tetragonal trivanadium silicide (V3Si) (P4/mmm)
functional: DFT-PBEsol
electrical resistivity at 300 K: 40.2 micro-ohm cm
measured: V3Si (A15, Pm-3n): resistivity = 75 μΩ cm (single crystal, 300 K)

V3Ir5 (Amm2)
functional: DFT-PBEsol
enthalpy of formation: -0.50 eV per atom

orthorhombic BaCaZnSe3 (Cmcm)
functional: MVS
hole effective mass (harmonic mean over directions): 0.581 mₑ

tetragonal LaLu2In (P4/mmm)
functional: DFT-r2SCAN
elastic stiffness c13: 34.99 GPa
elastic stiffness c33: 60.56 GPa
elastic stiffness c44: 47.82 GPa
ν (Hill average): 0.225
isotropic aggregate VP: 3.091 km s⁻¹
transverse acoustic velocity vT in polycrystalline form: 1.840 km s⁻¹

Ba2Zn2O2SeTe (P3m1)
functional: DFT-r2SCAN
remark: without LO-TO splitting
highest optical phonon frequency at Γ: 584 cm^-1

SrMgTiPt2 (I-4m2)
functional: DFT-PBEsol
wavenumber of the lowest-lying optical phonon at the Brillouin zone centre (negative if imaginary): 96.39 cm^-1

orthorhombic Ta2Nb2AsN3 (Pmm2)
functional: DFT-r2SCAN
calculated electronic band gap: 0.20 eV

monoclinic CoNiCu10 (C2/m)
functional: PBEsol+SOC
remark: doubtful: it includes the strain energy of another functional's geometry
mixing enthalpy with respect to C2/m NiCu5 and C2/m CoCu5: -0.301 meV per atom

La4Ti4SiGeO18 (Cm)
functional: DFT-r2SCAN
cell volume per atom: 12.6 Å³/atom

rhombohedral MnHfF6 (R-3)
functional: DFT-PBEsol
shear modulus (VRH average): 20.64 GPa
Young's modulus (Voigt–Reuss–Hill average): 45.47 GPa
elastic stiffness c11: 43.69 GPa
elastic stiffness c12: -7.88 GPa
elastic stiffness c13: 15.53 GPa
elastic stiffness c33: 48.63 GPa

AgLiSn2Br6 (R3), on the lattice of NaLiSn2Br6
functional: DFT-r2SCAN
wavenumber of the lowest-lying optical phonon at the Brillouin zone centre (negative if imaginary): 34.07 cm^-1
direction-averaged optical dielectric constant: 4.075
long-wavelength refractive index n∞ averaged over polarisation directions: 2.019
double refraction (ne − no): -0.032

tetragonal LaRu2SiAs (I4mm), +0.5% (001) biaxial strain
functional: DFT-r2SCAN
calculated electronic band gap: 0.00 eV